DFT results

1. tetragonal Y3ZrRh4 (P4/mmm, #123), V_Y× center (14-fold site), 32-atom supercell: r²SCAN+SOC average DOS within approximately ±0.4 eV of the Fermi level 0.498 states/eV per atom
2. orthorhombic CuZnAs (Cmc2_1, #36), S_As center, 1-in-8 replacement: DFT (LDA) average DOS within approximately ±0.4 eV of the Fermi level 0.173 states/eV per atom
3. Pd7Au2 (P-31m), neutral Au vacancy, 27-atom cell: vdW-DF3-opt2 average DOS within approximately ±0.4 eV of the Fermi level 1.521 states/eV per atom
4. 4H(b)-tantalum diselenide: r²SCAN+SOC average DOS within approximately ±0.4 eV of the Fermi level 0.528 states/eV per atom
5. zeta-Cu10Sn3 (P6_3/m, #176), Ni_Cu center (site 1 of 4), 1-in-20 replacement: DFT-PBEsol (remark: doubtful) average DOS within approximately ±0.4 eV of the Fermi level 0.257 states/eV per atom
6. Si2CGe (Pmc21), neutral C vacancy (site 2 of 2), 32-atom cell: r²SCAN+SOC average DOS within approximately ±0.4 eV of the Fermi level 0.149 states/eV per atom
7. rhombohedral Ca2Rh3As (R-3m, #166): DFT-PBEsol average DOS within approximately ±0.4 eV of the Fermi level 0.552 states/eV per atom
8. monoclinic In2SnGeTe4 (P2/m, #10): hybrid DFT (HSE06) average DOS within approximately ±0.4 eV of the Fermi level 0.352 states/eV per atom